Calculated properties

At the r2SCAN + T-matrix and Boltzmann transport level, a lanthanum-on-carbon substitution (La<sub>C</sub>) in 4H-silicon carbide (4H phase, 1×10²⁰ cm⁻³ of off-center La_C(h) in the +3 charge state, without electron-phonon scattering) (remark: this method missed its lab check on dopants that give free carriers; the defect's scattering is probably a little low) shows a mean phonon-defect scattering rate from the force-constant change alone (2 THz) of 0.81 ns⁻¹, a mean phonon-defect scattering rate from the force-constant change alone (3 THz) of 5.9 ns⁻¹, a mean phonon-defect scattering rate from the force-constant change alone (4 THz) of 49 ns⁻¹, a mean phonon-defect scattering rate from the force-constant change alone (6 THz) of 200 ns⁻¹, a mean phonon-defect scattering rate from the force-constant change alone (8 THz) of 230 ns⁻¹ and a mean phonon-defect scattering rate from the force-constant change alone (12 THz) of 200 ns⁻¹.